DFT results

Crystal  Symmetry  Case  Theory  Vacuum work function [eV]
Mn3Co4Ga  Im-3m  (211) surface  r²SCAN  3.71
LiPdBi  I4mm  (110) surface  r²SCAN  4.13
La₂Te₅  Cmcm  (010) surface  r²SCAN+rVV10  5.24
Ta3Nb2Ru  C2/m  (11-2) surface  r²SCAN  4.55
Pt₂Sr₃  R3̄  (0001) surface  r²SCAN+rVV10  2.56
Pd₂NdGe  Pnma  (101) surface  r²SCAN  3.01
TlCa₃N  Pm3̄m  (211) surface  r²SCAN+rVV10  2.44
CoUGe  Pnma  (210) surface  r²SCAN  3.41
L12-ordered PtFe₃  -  (111) surface  r²SCAN  4.87
NbTi₂C₂  C2/c  (101̄) surface  r²SCAN  3.84
Os₂ThGe₂  I4/mmm  (105) surface  r²SCAN  3.91
AlRh₃Y₂  R3̄m  (011̄5) surface  r²SCAN+rVV10  3.66
Al₃ReY₂  P6₃/mmc  (213̄0) surface  r²SCAN+rVV10  3.61
Sc4Te4Se  C2/m  (101) surface  r²SCAN  3.90
Rh₄HoSi₂  Pnma  (001) surface  r²SCAN  4.06
B2 GaRh  Pm3̄m  (100) surface  r²SCAN+rVV10  4.44
InVRu₂  Fm3̄m  (110) surface  r²SCAN  4.52
InAg₅Y₁₂  Immm  (110) surface  r²SCAN  3.34
ScNiZn  Pnma  (112) surface, no spin  r²SCAN+rVV10  3.99
CoMnP  Pnma  (112) surface  r²SCAN  4.42
Zn₃RuSc₂  R3̄m  (112̄3) surface  r²SCAN+rVV10  3.91
C54 TiGe2  Fddd  (131) surface  r²SCAN  4.31
MoTaB  Cmcm  (001) surface  r²SCAN  3.85
Al₂Ta₃N  P4₁32  (210) surface  r²SCAN  4.03